Calculated properties

compound; symmetry; case; method; remark; result
alpha-Al2O3; R-3c; tungsten at the aluminum position (W_Al), net spin 1 μB at charge +2 and 2 μB at charge +1; HSE06 + one-dimensional multiphonon theory; "a lower state was found; from an extrapolated curve; such values missed their lab check badly, and real capture can be far faster"; "direct multiphonon capture cross-section at 300 K (hole capture at charge +1) 2.1e-24 cm²; direct multiphonon capture cross-section at 450 K (hole capture at charge +1) 1.5e-23 cm²; direct multiphonon capture coefficient at 300 K (hole capture at charge +1) 1.7e-17 cm³/s; activation energy of the capture cross-section near 300 K (hole capture at charge +1) 0.11 eV"
4H-SiC; P63mc; Cl on C's site next to a vacancy of Si, on the hexagonal site of C and the quasi-cubic site of Si, net spin 2 μB at charge +1 and 1 μB at charge 0; r²SCAN + one-dimensional multiphonon theory with HSE06 coupling; "the spin is unsure; from an extrapolated curve; other routes probably dominate; such values missed their lab check badly, and real capture can be far faster"; direct multiphonon capture cross-section at 300 K (electron capture at charge +1) 5.3e-22 cm²
wurtzite GaN; P63mc; B on Ga's site next to a vacancy of N, net spin 0 μB at charge +3 and 1 μB at charge +2; DD-r²SCAN + one-dimensional multiphonon theory with HSE06 coupling; "one charge is never the lowest (negative U); from an extrapolated curve; other routes probably dominate; such values missed their lab check badly, and real capture can be far faster"; direct multiphonon capture cross-section at 300 K (electron capture at charge +3) 2.6e-19 cm²